{"formula": "BaGeO2", "sg": "P-1", "xc": "DFT-r2SCAN", "V/N [Å³/atom]": 18.5}
{"formula": "CuN2Tc", "sg": "P-6m2", "xc": "DFT-r2SCAN", "V/N [Å³/atom]": 10.5}
{"formula": "AgBi4GaSn2", "sg": "I4/mmm", "xc": "r2SCAN+rVV10", "V/N [Å³/atom]": 28.4}
{"formula": "Co2ZnGa", "sg": "I4/mmm", "xc": "DFT-r2SCAN", "V/N [Å³/atom]": 11.7}